First-principles data

- SnCuO2, two-dimensional (2D) nanosheet, in-plane uniaxial ε = +2.4%, ⊥ shortest lattice translation, other dimensions kept constant: revPBE+D3(BJ)+U theoretical band gap 0.0 eV
- monoclinic Cd6S5Se (space group Cm), biaxial ε∥ = +2%, (001) plane: GLLB-SC theoretical band gap 2.1 eV
- triclinic InGaAl2S5O (space group P1), biaxial ε∥ = +1.5%, (001) plane: PBEsol conduction-band effective mass 0.19 m_0
- orthorhombic Cu2MnSnSe4 (space group Fmm2): PBE mean atomic volume 24 Å³/atom
- rhombohedral Pb3Ge3WO12 (space group R3): PBEsol ΔEf -1.7 eV per atom
- tetragonal InSc2N3 (space group I4/mmm), lattice fixed to that of YSc2N3: PET-MAD-S 1.6 (machine-learned potential) C44 135.2 GPa, νH 0.219, longitudinal sound speed in the polycrystalline material 7.352 km s⁻¹, polycrystalline transverse sound velocity 4.412 km s⁻¹, Debye temperature ΘD from the average sound velocity 625.5 K
- antifluorite Li2O, biaxial ε∥ = -1.6%, (111) plane: PBEsol a-axis length 4.551 Å, mass density 2.107 g/cm^3, mean NN distance 1.960 Å, minimum first-shell coordination distance d_min of O 1.960 Å, maximum first-shell bond length around oxygen 2.001 Å, strain perpendicular to the (111) plane 0.892 %; vs observed: unstrained Li2O (Fm-3m): a = 4.57 Å (room temperature or extrapolated to static limit), density = 2.013 g/cm³ (given as specific gravity)
- CdO (space group Fm-3m), +1.6% uniaxial strain along [110], other dimensions held: PET-OMat-S (machine-learned potential) lowest optical phonon frequency at Γ (imaginary shown as negative) 208.6 1/cm